Computed values

crystal & symmetry & system & method & remark & result \\
\hline
wurtzite Al₀.₆₇Sc₀.₃₃N doped with 16.7% La on the cation sites & - & fully relaxed, single Al₂₄Sc₁₆La₈N₄₈ SQS & r2SCAN+rVV10 & - & volumetric mass density 4.179 g/cm³; effective polar phonon frequency perpendicular to c 466 1/cm; effective polar-mode frequency along the c-axis 408 1/cm \\
solid C8H20GeN2O2 (SMILES CN(C)CC[O][Ge][O]CCN(C)C) & - & molecular crystal, space group P212121, 8 formula units per primitive cell & rev-vdW-DF2 & - & mass per unit volume 1.437 g/cm³; smallest unit cell dimension 10.198 angstrom; middle lattice constant 11.213 angstrom; largest lattice constant 20.117 angstrom \\
IrSi & Pnma & randomly distributed substitutional Ir on Si sites, 3.0 defects per 100 lattice sites, i.e. 6% of the Si sublattice & PBEsol & a cell changed shape, which a film might not allow & crystallographic density D_x 13.4 g/cm³; ΔV/V_0 vs. the defect-free crystal with equal site count (uncertainty ≥ 0.5 percentage points) 1.4 % \\
tetragonal P42/nmc phase of ZrO₂ with Al (12.5% of cation sites) and Ge (6.25% of cation sites), charge-balanced by vacancies on 3.12% of the O sublattice & - & fully relaxed, single Zr₂₆Al₄Ge₂O₆₂ SQS & r2SCAN+rVV10 & the tetragonal cell is distorted, and is tetragonal only on average & volumetric mass density 5.708 g/cm³; effective frequency of the polar lattice vibrations 292 1/cm \\
tetragonal (P42/nmc) ZrO2 with Y on 12.5% of the cation sites and compensating vacancies on 3.12% of the O sites & - & clamped to the polar phase's (111) plane at +2% biaxial strain, in its own lowest orientation, one quasi-random Zr28Y4O62 cell & r2SCAN+rVV10 & the tetragonal cell is distorted, and is tetragonal only on average & volumetric mass density 5.822 g/cm³; effective frequency of the polar lattice vibrations 209 1/cm \\
wurtzite GaN with 25% Ca and 25% Si on the cation sublattice & - & fully relaxed, single Ga₂₄Ca₁₂Si₁₂N₄₈ SQS & r2SCAN+rVV10 & - & volumetric mass density 4.545 g/cm³; effective polar phonon frequency perpendicular to c 498 1/cm; effective polar-mode frequency along the c-axis 475 1/cm \\
NiSi2 & Fm-3m & antisite disorder, long-range order parameter 0.74, where 1 is ordered and 0 random & PBEsol & - & crystallographic density D_x 4.78 g/cm³; ΔV/V_0 vs. the defect-free crystal with equal site count (uncertainty ≥ 0.5 percentage points) 1.8 % \\
monoclinic (P21/c) HfO2 with Ta on 12.5% of the cation sites and N on 6.25% of the anion sites & - & stress-free, one quasi-random Hf28Ta4O60N4 cell & r2SCAN+rVV10 & - & volumetric mass density 10.280 g/cm³; effective frequency of the polar lattice vibrations 348 1/cm \\
wurtzite AlN with 25% Zn and 25% Hf on the cation sublattice & - & fully relaxed, single Al₂₄Zn₁₂Hf₁₂N₄₈ SQS & r2SCAN+rVV10 & - & volumetric mass density 6.249 g/cm³; effective polar phonon frequency perpendicular to c 555 1/cm; effective polar-mode frequency along the c-axis 397 1/cm \\
polar orthorhombic (Pca21) Hf0.5Zr0.5O2 with uncompensated vacancies on 6.25% of the O sites & - & stress-free, one quasi-random Hf16Zr16O60 cell & r2SCAN+rVV10 & - & volumetric mass density 8.247 g/cm³; effective frequency of the polar lattice vibrations 320 1/cm \\
hexagonal wurtzite Al₀.₇₅Sc₀.₂₅N with a cation-site Si fraction of 8.33% and an anion-site C fraction of 8.33% & - & fully relaxed, single Al₃₂Sc₁₂Si₄C₄N₄₄ SQS & r2SCAN+rVV10 & - & volumetric mass density 3.366 g/cm³; effective polar phonon frequency perpendicular to c 630 1/cm; effective polar-mode frequency along the c-axis 509 1/cm \\
TiSi₂ & Fddd & randomly distributed substitutional P on Si sites, 6.2 defects per 100 lattice sites, i.e. 9% of the Si sublattice & PBEsol & - & crystallographic density D_x 4.22 g/cm³; ΔV/V_0 vs. the defect-free crystal with equal site count (uncertainty ≥ 0.5 percentage points) -0.6 % \\